When a free-standing (112) slab of tetragonal (P42/nmc) HfO$_{2}$ with 8 cation layers (indexed on a 3.6 × 3.6 × 5.2 Å cell, with 1 × (3 O replaced by 2 N) on each face per 36 Å² cell) is calculated with PBEsol on r2SCAN+rVV10 geometries (remark: not checked against measurements; the bare film is only metastable; it may have no barrier to the lower form; only metastable), the energy of the substituted film plus released H$_{2}$O minus that of the bare film plus consumed NH$_{3}$, per 3 O replaced by 2 N is 3.796 eV.